{"compound": "clean InN(0001)-(2×2) surface with In adatoms", "system": "reaction C3H8(g) → CH(CH3)2* + H* (dissociative adsorption; CH(CH3)2 goes to the In adatom and H to the In rest atom) at an adatom and the nearest rest atom (bare In and bare In), A = 1.30 nm² per surface cell", "method": "rev-vdW-DF2//r2SCAN+rVV10", "remark": "not checked against measurements; its electronic state is in doubt", "reaction energy (from the separated reactants to the product) [eV]": 0.06}